First-principles data

formula	symmetry	method	result
PdAlTe2	R3m	r2SCAN+rVV10	Bader partial charge averaged over Pd sites -1.07 e; Bader partial charge averaged over Al sites 1.93 e; Bader partial charge averaged over Te sites -0.43 e
Sr8AgZn2	C2/m	r2SCAN meta-GGA	Bader partial charge averaged over Sr sites 0.94 e; Bader partial charge averaged over Ag sites -2.55 e; Bader partial charge averaged over Zn sites -2.50 e
C8H26Br6O4S4Te	P-1	r2SCAN+rVV10	Bader partial charge averaged over C sites -0.21 e; Bader partial charge averaged over H sites 0.14 e; Bader partial charge averaged over O sites -1.30 e; Bader partial charge averaged over Te sites 1.45 e; Bader partial charge averaged over S sites 1.18 e; Bader partial charge averaged over Br sites -0.51 e
NiSrGe	C2/m	r2SCAN meta-GGA	Bader partial charge averaged over Sr sites 1.37 e; Bader partial charge averaged over Ni sites -0.54 e; Bader partial charge averaged over Ge sites -0.82 e
Ti6Ge2Si	P-62m	r2SCAN meta-GGA	Bader partial charge averaged over Ti sites 1.05 e; Bader partial charge averaged over Ge sites -1.95 e; Bader partial charge averaged over Si sites -2.41 e
ZrTi4Cu	P4/mmm	r2SCAN meta-GGA	Bader partial charge averaged over Zr sites -0.14 e; Bader partial charge averaged over Cu sites -1.22 e
CsNa(NH2)2	P3221	r2SCAN meta-GGA	Bader partial charge averaged over Cs sites 0.81 e; Bader partial charge averaged over Na sites 0.85 e; Bader partial charge averaged over N sites -1.38 e; Bader partial charge averaged over H sites 0.27 e
PdCo2Y5	I4/mcm	r2SCAN meta-GGA	Bader partial charge averaged over Y sites 1.32 e; Bader partial charge averaged over Co sites -1.95 e; Bader partial charge averaged over Pd sites -2.68 e